Compound & Case & Functional & Remark & Thermochemical threshold energy at 0 K [eV] \\
\hline
gas-phase ion-pair formation e⁻ + NiH(dmamp) → Ni(dmamp)⁺ + H⁻ + e⁻ & dmamp: 1-dimethylamino-2-methyl-2-propoxo & PBE0-D3(BJ)//ωB97X-D3(BJ) & not checked against measurements & 8.42 \\
gas-phase EI fragmentation pathway SbH$_2$(NiPr$_2$) + e⁻ → SbH(NiPr$_2$) + H⁺ + 2e⁻ & - & PBE0-D3(BJ)//ωB97X-D3(BJ) & not checked against measurements & 16.12 \\
gas-phase dissociative ionization e⁻ + YCl2(NEt2) → YCl(NEt2) + Cl⁺ + 2 e⁻ & - & PBE0-D3(BJ)//ωB97X-D3(BJ) & not checked against measurements & 18.27 \\
gas-phase dissociative electron attachment e⁻ + W(O)Et4 → WEt4 + O⁻ & - & r2SCAN-D4//ωB97X-D3(BJ) & not checked against measurements & 5.09 \\
electron-impact fragmentation of Pd(O$_2$CH)$_2$ gas into the positive ion Pd(O$_2$CH)⁺ and the negative ion O$_2$CH⁻ & - & CCSD(T)//ωB97X-D3(BJ) & not checked against measurements; spin-contaminated & 9.06 \\